Calculated properties

Within r²SCAN+rVV10 with HSE06 band edges, the SiGe(110)/AlGaAs₂(112) [zincblende (110)] interface, coincidence cell 2 (remark: not checked against measurements) is found to have a VBO (film − the substrate) of 0.57 eV and a CBO (film − the substrate) of -0.17 eV.

Within hybrid DFT (HSE06), F interstitial at the Er₃Si₅(0001)/Si(111) interface (1.3×10¹⁴ per cm²) (remark: an idealized interface; the same calculation in r2SCAN failed its lab check) is found to have an electron SBH of 0.17 eV and a Schottky barrier height to p-type material, φBp of 0.98 eV.

Nb₃Sn(100)/Bi₂MoO₆(100) was studied in r²SCAN+rVV10, where its shortest interatomic distance across the interface equals 1.94 Å and its interface dipole barrier equals -1.09 eV.

the Si(100)/La₃In interface was studied in DFT (r2SCAN), where its interface energy equals -0.39 J/m^2.

the HgZnS (Hg fraction 0.4375)/Ge heterojunction, strained to Ge (110) was studied in HSE06+SOC, where its VBO (first layer − the second layer) equals -1.521 eV, its theoretical energy gap of the first layer equals 1.695 eV and its theoretical energy gap of the second layer equals 0.716 eV.

Within r²SCAN+rVV10, Mg₃Sb₂(101̄1)/ZnTe(100) is found to have a work of separation per unit area of 0.62 J/m^2, a shortest interatomic distance across the interface of 2.64 Å and an interface dipole barrier of -1.04 eV.

Within DFT (r2SCAN), the InAlP₂(001)/WC interface is found to have an interface energy of 2.20 J/m^2.

a Hf₀.₆In₀.₄O₁.₈ gate dielectric on GaN was studied in DFT (r2SCAN) (remark: a learned potential made the glass), where its ρ (insulator) equals 8.057 g/cm³ and its high-frequency dielectric constant of the insulator equals 4.084.